Fe₇InN₂ in Fm3̄m, compare: mixture; PBEsol against the same mixture relaxed again; energy in PBEsol above the mixture of its competing phases: 11 meV per atom